According to r²SCAN+rVV10, a shorted MIM structure with VN(001) plates and a (001)-oriented P4mm BaTiO3 insulator (16 cation planes thick, ending in TiO2 below and BaO above, rock-salt VN strained to fit the film, abrupt single-domain model, polarized toward the top interface) (remark: not checked against measurements) has a mid-film strain along the film normal, referenced to bulk with identical in-plane lattice constants of 0.0 % and an avg. out-of-plane polar cation–anion offset (bulk) of 0.14 angstrom. According to r²SCAN+rVV10, the short-circuited Cr/PbZr0.5Ti0.5O3/Cr heterostructure (tetragonal P4mm film, all layers (001)-oriented) (17 cation planes thick, ending in PbO, ordered alloy, bcc Cr strained to fit the film, abrupt single-domain model) (remark: not checked against measurements) has a mid-film strain along the film normal, referenced to bulk with identical in-plane lattice constants of 0.4 % and an avg. out-of-plane polar cation–anion offset (bulk) of 0.42 angstrom.